1. Sr2C12HF [P-6m2], spin-orbit: if heavy: r2SCAN meta-GGA e-ph-limited resistivity at 300 K, minimised over current direction 6.11 μΩ cm, resistivity anisotropy ρ$_{max}$/ρ$_{min}$ 36.24, ρ$_{ph}$(77 K) from Ziman's formula (r2SCAN, with any SOC correction) 1.19 μΩ cm, (1/ρ)(dρ/dT) of the phonon-limited resistivity at 300 K in r2SCAN with any SOC correction 0.560 % per K, electron Drude lifetime τ$_D$ at T = 300 K from r2SCAN, with spin–orbit correction if any 24.6 fs, ħω_p (r2SCAN, incl. any SOC correction) 4.69 eV
2. Sc$_4$PdCaTlNa$_9$O$_{14}$ [P$\bar{1}$]: r2SCAN meta-GGA density 4.18 g/cm³, energy above the lowest-energy combination of other phases 40 meV atom⁻¹, cohesive energy per atom 4.81 eV atom⁻¹
3. MgAl2GeN4 [Pmn21]: evGW0 calculated bandgap 5.7 eV
4. Freon 31(10$\bar{2}$) slab [P2$_1$]: r²SCAN+rVV10 surface energy γ 0.1 J/m2